Calculated properties

Calculations on Cs2NaTiCl6 (space group Fm-3m) with HSE yield a net moment of 0.10 μB per atom.
With GGA-PBEsol, we obtain for the neutral point defect V_Ta in Mo4TaSi3 (space group C2/c) (32-atom cell) a density of states within about 0.4 eV of the Fermi level of 0.613 states/eV per atom.
Calculations on Bi3Ir4SbSe4 (space group R3) with PET-MAD-S 1.6 (machine-learned potential) yield a volume of 21.1 Å³ per atom.
With DFT-LDA, we obtain for the point defect Pd_Ag in Al3CuAg (space group P-3m1) (1 in 8) a density of states within about 0.4 eV of the Fermi level of 0.298 states/eV per atom.
With AM05, we obtain for the point defect Pt_Mg in magnesium aluminate spinel (1 in 8) a net spin moment of the cell of 2 μB and a largest spin moment on one atom of 1.294 μB.
Calculations on Ga substituting for Al in MgZrIrAl (space group F-43m) (12.5% Ga) with HSE yield a calculated widest gap near the Fermi level of 1.429 eV and a calculated gap between filled and empty levels of 1.429 eV.
With r²SCAN, we obtain for the BiRh2La2 (100) surface (space group P4/mbm) (11.5 Å film) a work function of 2.65 eV.
Calculations on Ba3Se2Po (space group P-3m1) with HSE yield a calculated smallest direct gap of 2.502 eV and a hole mass (harmonic mean over directions) of 0.520 m_e.
Calculations on the NbSiC2 (100) surface (space group Pmn2_1) (6.3 Å film) with r²SCAN yield a surface energy of 1.98 J/m².
Calculations on Si substituting for V in HfV2WO10 (space group P4) (1 in 4) with r²SCAN yield a lattice constant a of 6.751 Å, a lattice constant c of 4.088 Å, a mean distance from the doped site to its 4 nearest neighbours of 1.630 Å and a change in volume per atom of -0.976 %.
With HSE, we obtain for the point defect As_Si (site 2 of 2) in YSi3 (space group I4/mmm) (1 in 24) a density of states within about 0.4 eV of the Fermi level of 0.308 states/eV per atom.
Calculations on the point defect Hf_Nb in Nb4O5 (space group P4_2/nmc) (1 in 16) with GGA-PBEsol yield a substitution energy of -1.18 eV.
Calculations on the point defect Fe_Nb in cubic pyrochlore calcium pyroniobate (1 in 8) with GGA-PBEsol yield a substitution energy of 6.18 eV.
Calculations on a neutral Zn-on-Al antisite in Ti2Ir2Co2ZnAl (space group P-4m2) (32-atom cell) with GGA-PBEsol yield a density of states within about 0.4 eV of the Fermi level of 0.467 states/eV per atom, a spin polarisation near the Fermi level of 30.40 %, a net spin moment of the cell of 2.929 μB and a largest spin moment on one atom of 0.450 μB.
Calculations on a neutral In-on-La antisite in LaAuIn5 (space group P4/mmm) (28-atom cell, from the pure elements) with GGA-PBEsol yield a defect formation energy of 2.60 eV.
With GGA-PBEsol, we obtain for Bi2Ga (space group I4/mmm) a lowest optical phonon at the zone centre (negative if imaginary) of 44.41 cm⁻¹.
Calculations on the neutral point defect Al_Zn (site 1 of 3) in Al3InZn4Sr2 (space group P-4m2) (30-atom cell, from the pure elements) with BEEF-vdW (remark: doubtful: it includes the strain energy of another functional's geometry) yield a defect formation energy of -0.06 eV.
Calculations on the (010) surface of In2AlNP2 (space group Imm2) (9.8 Å film) with HISS yield an ionization potential of 5.12 eV.
With HSE, we obtain for AgCu2Y3 (space group P4/mmm) a volume of 22.3 Å³ per atom.
With GGA-PBEsol, we obtain for the point defect Co_Ni in Ni3Pt (space group P6_3/mmc) (1 in 18) a lattice constant a of 5.102 Å, a lattice constant c of 4.145 Å, a mean distance from the doped site to its 12 nearest neighbours of 2.538 Å and a change in volume per atom of 0.050 %.
Calculations on Ga4NbVP2O16 (space group I-4) with LDA+U (remark: doubtful: it includes the strain energy of another functional's geometry) yield an energy of mixing from Ga2VPO8 and Ga2NbPO8 in the P-4 structure of 0.747 meV/atom.
With DFT-LDA, we obtain for the LiGeBiTe3 (11-20) surface (space group P3m1) (4.3 Å film) an electron affinity of 3.75 eV.
Calculations on Hf substituting for Ti (site 1 of 2) in D024 TiPd3 (space group P63/mmc) (1 in 12) with r²SCAN yield a lattice constant a of 5.516 Å, a lattice constant c of 9.015 Å, a mean distance from the doped site to its 12 nearest neighbours of 2.786 Å and a change in volume per atom of 0.621 %.
With BEEF-vdW, we obtain for a freestanding sheet of MnTiS4 (space group P2/m) (2 layers) a net moment of 0.49 μB per atom.